First-principles data

monoclinic La6AsP3Se2 [C2, No. 5]; LDA; DOS within ~0.4 eV of EF: 0.298 states/eV per atom
Sc3Hf2ZrIr6 [C2/m]; r²SCAN; DOS within ~0.4 eV of EF: 0.495 states/eV per atom; maximum zone-centre vibrational frequency of the computational cell: 272.6 1/cm; energy relative to the composition-weighted average of ScHfIr2 and ScZrIr2 in their Cmmm forms: 0.272 meV/atom
trigonal TiV5Al2C4 [P3m1, No. 156]; optB88-vdW; DOS within ~0.4 eV of EF: 0.472 states/eV per atom
monoclinic Sr2CaPd3Si6 [C2/m, No. 12]; HISS; DOS within ~0.4 eV of EF: 0.207 states/eV per atom
Cr3PdN [Pm-3m]; HSE; DOS within ~0.4 eV of EF: 0.595 states/eV per atom; maximum zone-centre vibrational frequency of the computational cell: 732.9 1/cm
NbS2 [R-3m]; rVV10; DOS within ~0.4 eV of EF: 0.551 states/eV per atom
Li2HfZn2In [I4/mmm]; r2SCAN+SOC; DOS within ~0.4 eV of EF: 0.396 states/eV per atom
monoclinic HfMoSn2S8 [C2/m, No. 12], at 2 GPa; GGA-PBEsol; DOS within ~0.4 eV of EF: 0.440 states/eV per atom